Task: estimate the r²SCAN result for Hf6IrIn2 (space group #189).
Answer: bulk resistivity times mean free path along the axis where the product is largest 36.3 ×10⁻¹⁶ Ω m²

Q: What does r²SCAN give for Sr3Au8 (space group Immm)?
A: The ε″ (interband, 3 eV) is 7.1 and the ε″ (interband, 5 eV) is 4.9.

Task: estimate the r2SCAN+rVV10 result for Tl2S5 (space group P212121).
Answer: ΔE(VB1–VB2) 0.00 eV

Task: estimate the r²SCAN result for Pd2Pt3Ga8 (space group #65).
Answer: plasma frequency ωp 5.12 eV, square root of the mean-square Fermi velocity 6.75 ×10⁵ m/s, resistivity–mean free path product (ρλ) 14.0 ×10⁻¹⁶ Ω m², minimum plasma frequency 4.95 eV, largest principal value of ωp 5.44 eV and ρ0λ along the best axis 12.5 ×10⁻¹⁶ Ω m²

Q: What does r²SCAN give for Ba2In (space group #139)?
A: The volume per atom is 48.8 A^3/atom.

Q: What does r²SCAN give for Sc4RhAu2Zn (space group #166)?
A: The avg. Bader charge (Sc) is 1.59 e, the avg. Bader charge (Rh) is -1.79 e, the avg. Bader charge (Au) is -1.88 e and the avg. Bader charge (Zn) is -0.81 e.

Task: estimate the r²SCAN result for Au5GeBi2 (space group #8).
Answer: magnitude of CQ(Bi) 185 MHz and position of the highest-frequency peak in the bismuth NQR spectrum 30.2 MHz

Task: estimate the r²SCAN result for YVPt2Sn2 (space group #31).
Answer: calculated E_gap 0.41 eV

Q: What does HSE give for Bi6SnO12 (space group R-3)?
A: The calculated energy gap for one spin direction is 3.82 eV.

Task: estimate the HSE result for Mg2AsH (space group #11).
Answer: calculated minimum vertical gap between the valence and conduction bands 2.67 eV and bandgap calculated with spin–orbit coupling (SOC) 2.51 eV

Q: What does r2SCAN+U give for Mn3Cr2Ti(PO4)6 (space group #1)?
A: The first-neighbor distance r(P–O) is 1.49 Å, the first-neighbor distance r(Ti–O) is 1.84 Å, the first-neighbor distance r(Mn–O) is 1.87 Å and the first-neighbor distance r(Cr–O) is 1.97 Å.

Task: estimate the r²SCAN result for Sc4Mo2Sn3C3 (space group #15).
Answer: electronic DOS at the Fermi energy 0.23 per eV per atom